DFT results

DFT (r2SCAN) run on cubic CuMn₄GaSe₈ (F-43m) finished: magnetic moment on the copper atom = -0.17 Bohr magnetons, magnetic moment on the manganese atom = 3.98 Bohr magnetons, magnetic moment on the gallium atom = 0.05 Bohr magnetons
r2SCAN+U run on monoclinic Sr₂Co(OH)₆ (P2₁/c) finished: formation enthalpy = -1.76 eV atom⁻¹
DFT (r2SCAN) run on orthorhombic K₂NiP₂ (Cmcm) finished: 3p orbital population per K atom (occupied states) = 6.0, potassium 3p band centre (filled states only, valence band top at zero) = -15.42 eV, 3d orbital population per Ni atom (occupied states) = 8.9, nickel 3d band centre (filled states only, valence band top at zero) = -1.69 eV, 3p orbital population per P atom (occupied states) = 4.0, phosphorus 3p band centre (filled states only, valence band top at zero) = -3.43 eV
r2SCAN+rVV10 run on triclinic CsPuBr₅ (P-1) finished: absolute value of the spin moment μS at the Pu site (SOC included) = 3.81 Bohr magnetons, total ms (with SOC) = 3.86 μB per formula unit
DFT (r2SCAN) run on rhombohedral ScNi₁₂B₆ (R-3m) finished: volume-normalised absorption cross-section of a small spherical particle in water over 400–700 nm = 19 μm²/μm³, volume-normalised absorption cross-section of a small spherical particle in water over 700–1350 nm = 5.3 μm²/μm³
DFT (r2SCAN) run on Remeika phase Sm₃Ir₄Sn₁₃ (remark: 4f levels left out) finished: calculated Eg (with SOC) = 0.00 eV
r2SCAN+rVV10 run on monoclinic C₅H₁₁NNiO₇S (P2₁) finished: single-crystal elastic constant C44 = 20.2 GPa, single-crystal elastic constant C55 = 5.9 GPa, single-crystal elastic constant C66 = 11.9 GPa, single-crystal elastic constant C15 = -2.1 GPa, single-crystal elastic constant C25 = -0.9 GPa, single-crystal elastic constant C35 = -2.3 GPa
r2SCAN+rVV10 run on hexagonal KCdSeF (P6₃mc) finished: 2p orbital population per F atom (occupied states) = 5.8, fluorine 2p band centre (filled states only, valence band top at zero) = -3.28 eV
r2SCAN+rVV10 run on orthorhombic Ho₅PdBi₂ (Pnma) finished: avg. Bader vol. (Ho) = 20.4 Å³, avg. Bader vol. (Pd) = 34.7 Å³, avg. Bader vol. (Bi) = 40.2 Å³
r2SCAN shifted to the HSE06 gap run on orthorhombic NaCaF₃ (Pnma) finished: threshold energy for direct absorption of 1 per micrometer = 8.81 eV, calculated absorption onset relative to the band gap = 0.06 eV, threshold energy for direct absorption of 10 per micrometer = 9.33 eV, direct optical absorption coefficient α at λ = 589 nm = 0.00 per μm, η_max of an ideal 0.5 μm thick solar cell (direct transitions only) = 0.0 %
hybrid DFT (HSE06) run on monoclinic BaSc(BO₃)₂ (C2/c) finished: calculated min. direct gap = 0.64 eV
DFT (r2SCAN) run on monoclinic Ag₃PoF₇ (Cm) finished: me* (DOS) = 2.8 m₀, effective density of states in the conduction band at 300 K = 1.2e+20 cm^-3, energy difference between the first and second conduction bands = 1.76 eV, valence-band hole effective mass = 9.3 m₀, effective hole mass for density of states calculations = 20 m₀, valence band effective density of states Nv at 300 K = 2.3e+21 cm^-3